Computed values

CdBeO2 (I-42d) / DFT (r2SCAN) / ε_elec from r2SCAN: 4.25